{"compound": "atomic H adsorbed on fluorinated monoclinic HfO2(001), with 7.6 bridging F per nm²", "system": "areal density of adsorbates: 0.95 nm⁻²", "method": "r2SCAN+rVV10", "remark": "one of several forms of this termination; the surface is metastable, as it has a lower form", "E_def(surface) [eV]": 1.63, "interaction energy of the strained adsorbate and surface in the distortion/interaction analysis [eV]": -2.45, "nonlocal dispersion component of E_ads [eV]": -0.07, "adsorption-induced change in zero-point energy [eV]": 0.29, "top harmonic vibrational wavenumber of the adsorbate [cm⁻¹]": 3735}
{"compound": "MeCHO adsorbed on bare Cu2O(111)", "system": "molecular adsorption, coverage 0.81 nm⁻²", "method": "r2SCAN+rVV10", "remark": "distant slab atoms move, so it may depend on the cell's size; the surface is metastable, as it has a lower form", "E_def(surface) [eV]": 0.34, "energy cost of distorting the adsorbate from its free geometry to its adsorbed geometry [eV]": 0.06, "interaction energy of the strained adsorbate and surface in the distortion/interaction analysis [eV]": -1.59, "nonlocal dispersion component of E_ads [eV]": -0.18}
{"compound": "HfBr4 adsorbed on 4H-SiC(0001) with monolayer OH termination of the top Si atoms", "system": "molecular adsorption, coverage 1.02 nm⁻²", "method": "r2SCAN+rVV10", "remark": "an idealized termination", "E_def(surface) [eV]": 1.30, "energy cost of distorting the adsorbate from its free geometry to its adsorbed geometry [eV]": 3.31, "interaction energy of the strained adsorbate and surface in the distortion/interaction analysis [eV]": -5.52, "nonlocal dispersion component of E_ads [eV]": -0.66, "adsorption-induced change in zero-point energy [eV]": 0.02, "top harmonic vibrational wavenumber of the adsorbate [cm⁻¹]": 218}
{"compound": "SiMe3(OMe) adsorbed on Si0.5Ge0.5(100)-(2×1), with one H on each dimer atom", "system": "coverage 0.82 per nm², intact", "method": "r2SCAN+rVV10", "remark": "one random arrangement of the alloy", "E_def(surface) [eV]": 0.02, "energy cost of distorting the adsorbate from its free geometry to its adsorbed geometry [eV]": 0.01, "interaction energy of the strained adsorbate and surface in the distortion/interaction analysis [eV]": -0.41, "nonlocal dispersion component of E_ads [eV]": -0.31}
{"compound": "Zr(NMe2)4 adsorbed on TiN(111), with a full layer of O in the places of the next N, and H on one O in three", "system": "coverage 0.62 per nm², intact", "method": "r2SCAN+rVV10", "remark": "an idealized termination; at best metastable, as a reacted form is lower in r2SCAN+rVV10", "E_def(surface) [eV]": 0.01, "energy cost of distorting the adsorbate from its free geometry to its adsorbed geometry [eV]": 0.05, "interaction energy of the strained adsorbate and surface in the distortion/interaction analysis [eV]": -0.98, "nonlocal dispersion component of E_ads [eV]": -0.67}
{"compound": "clean NiAl(110) with adsorbed MoO2Cl2", "system": "molecular adsorption, coverage 1.08 nm⁻²", "method": "r2SCAN+rVV10", "E_def(surface) [eV]": 0.62, "energy cost of distorting the adsorbate from its free geometry to its adsorbed geometry [eV]": 4.98, "interaction energy of the strained adsorbate and surface in the distortion/interaction analysis [eV]": -8.29, "nonlocal dispersion component of E_ads [eV]": -0.54, "adsorption-induced change in zero-point energy [eV]": 0.01, "top harmonic vibrational wavenumber of the adsorbate [cm⁻¹]": 735}
{"compound": "AlMe2Cl adsorbed on α-quartz SiO2(0001) with 9.7 geminal silanols per nm²", "system": "coverage 0.70 per nm², intact", "method": "r2SCAN+rVV10", "E_def(surface) [eV]": 0.47, "energy cost of distorting the adsorbate from its free geometry to its adsorbed geometry [eV]": 0.34, "interaction energy of the strained adsorbate and surface in the distortion/interaction analysis [eV]": -2.15, "nonlocal dispersion component of E_ads [eV]": -0.31}
{"compound": "GaEt3 adsorbed on bare Si(100), with buckled dimers (p(2×2))", "system": "molecular adsorption, coverage 0.85 nm⁻²", "method": "r2SCAN+rVV10", "remark": "at best metastable, as a reacted form is lower in r2SCAN+rVV10", "E_def(surface) [eV]": 0.15, "energy cost of distorting the adsorbate from its free geometry to its adsorbed geometry [eV]": 0.59, "interaction energy of the strained adsorbate and surface in the distortion/interaction analysis [eV]": -2.11, "nonlocal dispersion component of E_ads [eV]": -0.52}
{"compound": "OH adsorbed on an amorphous Al2O3 surface carrying 7.2 F per nm²", "system": "molecular adsorption, coverage 0.90 nm⁻²", "method": "r2SCAN+rVV10", "remark": "one small patch, and a learned potential made the glass; the surface is metastable, as it has a lower form", "E_def(surface) [eV]": 4.33, "energy cost of distorting the adsorbate from its free geometry to its adsorbed geometry [eV]": 0.00, "interaction energy of the strained adsorbate and surface in the distortion/interaction analysis [eV]": -6.44, "nonlocal dispersion component of E_ads [eV]": -0.14, "adsorption-induced change in zero-point energy [eV]": 0.18, "top harmonic vibrational wavenumber of the adsorbate [cm⁻¹]": 3499}
{"compound": "TaCl5 adsorbed on fluorinated wurtzite ZnO(10-10), with 11.9 F per nm²", "system": "coverage 0.75 per nm², intact", "method": "r2SCAN+rVV10", "remark": "the surface is metastable, as it has a lower form; at best metastable, as a reacted form is lower in r2SCAN+rVV10; a bond of the surface opens", "E_def(surface) [eV]": 2.53, "energy cost of distorting the adsorbate from its free geometry to its adsorbed geometry [eV]": 1.26, "interaction energy of the strained adsorbate and surface in the distortion/interaction analysis [eV]": -5.46, "nonlocal dispersion component of E_ads [eV]": -0.55, "adsorption-induced change in zero-point energy [eV]": 0.03, "top harmonic vibrational wavenumber of the adsorbate [cm⁻¹]": 413}
{"compound": "octafluorocyclobutane adsorbed on bare Rh(111)", "system": "molecular adsorption, coverage 1.01 nm⁻²", "method": "r2SCAN+rVV10", "E_def(surface) [eV]": 0.00, "energy cost of distorting the adsorbate from its free geometry to its adsorbed geometry [eV]": 0.01, "interaction energy of the strained adsorbate and surface in the distortion/interaction analysis [eV]": -0.48, "nonlocal dispersion component of E_ads [eV]": -0.38}
{"compound": "H2O adsorbed on GaAs(110), with one OH on each top Ga and one H on each top As", "system": "coverage 0.74 per nm², intact", "method": "r2SCAN+rVV10", "remark": "the surface is metastable, as it has a lower form; at best metastable, as a reacted form is lower in r2SCAN+rVV10", "E_def(surface) [eV]": 0.07, "energy cost of distorting the adsorbate from its free geometry to its adsorbed geometry [eV]": 0.02, "interaction energy of the strained adsorbate and surface in the distortion/interaction analysis [eV]": -0.79, "nonlocal dispersion component of E_ads [eV]": -0.09, "adsorption-induced change in zero-point energy [eV]": 0.09, "top harmonic vibrational wavenumber of the adsorbate [cm⁻¹]": 3864}
{"compound": "iPrOH adsorbed on Ru(0001), with a full layer of H in fcc hollows", "system": "coverage 0.99 per nm², intact", "method": "r2SCAN+rVV10", "E_def(surface) [eV]": 0.02, "energy cost of distorting the adsorbate from its free geometry to its adsorbed geometry [eV]": 0.00, "interaction energy of the strained adsorbate and surface in the distortion/interaction analysis [eV]": -0.45, "nonlocal dispersion component of E_ads [eV]": -0.30}
{"compound": "SiMe3Cl adsorbed on bare α-MoO3(010)", "system": "molecular adsorption, coverage 0.77 nm⁻²", "method": "r2SCAN+rVV10", "remark": "at best metastable, as a reacted form is lower in r2SCAN+rVV10", "E_def(surface) [eV]": 0.02, "energy cost of distorting the adsorbate from its free geometry to its adsorbed geometry [eV]": 0.01, "interaction energy of the strained adsorbate and surface in the distortion/interaction analysis [eV]": -0.38, "nonlocal dispersion component of E_ads [eV]": -0.28}
{"compound": "InEt3 adsorbed on bare Cu(111)", "system": "coverage 0.67 per nm², intact", "method": "r2SCAN+rVV10", "remark": "at best metastable, as a reacted form is lower in r2SCAN+rVV10", "E_def(surface) [eV]": 0.01, "energy cost of distorting the adsorbate from its free geometry to its adsorbed geometry [eV]": 0.46, "interaction energy of the strained adsorbate and surface in the distortion/interaction analysis [eV]": -2.00, "nonlocal dispersion component of E_ads [eV]": -0.73}
{"compound": "Ta(NtBu)(NEt2)3 adsorbed on Ge(100)-(2×1), with one Cl on each dimer atom", "system": "coverage 0.39 per nm², intact", "method": "r2SCAN+rVV10", "remark": "the gap nearly closes, so it's sensitive to the cell and method", "E_def(surface) [eV]": 0.03, "energy cost of distorting the adsorbate from its free geometry to its adsorbed geometry [eV]": 0.11, "interaction energy of the strained adsorbate and surface in the distortion/interaction analysis [eV]": -0.89, "nonlocal dispersion component of E_ads [eV]": -0.62}